Si(110) slab with every first-layer Si singly terminated by H, Ru atom (in HO4Ru; bonded to H and 4 O, and to 2 Si of the surface) of reacted RuO4 (split into HO3Ru (with H from the slab, on Si) and O (on Si)), coverage 0.80 per nm² | HSE06 ΔSCF on r2SCAN+rVV10 geometries (remark: its lab check passed, but had no case like this; its calibration, in a metal, may not carry over; other products may be lower; less sure for a transition metal in a compound) | Ru 3d5/2 binding energy (referenced to the vacuum level of the adsorbate-free surface, calibrated to one measured line): 285.41 eV
(2×2)-O_hcp/Ru(0001) at θ_O = 0.25, surface Ru atom (bonded to 9 Ru, and to O of the adsorbate; 1.2 Å below the adsorbate-free surface's top heavy atom) beside intact adsorbed (3-aminopropyl)triethoxysilane, coverage 0.57 per nm² | RPBE ΔSCF on r2SCAN+rVV10 geometries (remark: its lab check passed, but had no case like this) | BE(Ru 3d5/2) relative to the Fermi edge with single-line experimental calibration: 279.60 eV | EB(Ru 3d5/2) − EB(substrate Ru 3d5/2): -0.39 eV